Simulation summary

FrK₂H₃ (space group No. 164), (112̄0) face, 6.2 Å thick; GGA-PBEsol; calculated smallest direct gap: 2.068 eV
Cs₅CuSb₂ (space group No. 166); r²SCAN+rVV10; hole mass (harmonic mean over directions): 0.887 m_e
AsSBr (space group No. 11), 2D slab, number of layers: 3; DFT-LDA; electron affinity: 5.0 eV
MgCrP₂O₇ (space group No. 5), As substituting for P, 25% As doping; revTPSS (remark: doubtful); calculated widest gap near the Fermi level: 1.558 eV